Calculated properties

Task: estimate the DFT-PBEsol result for the (101) surface of MgY8S4 [I4/m] (11.0 Å film).
Answer: E_surf 1.23 J/m^2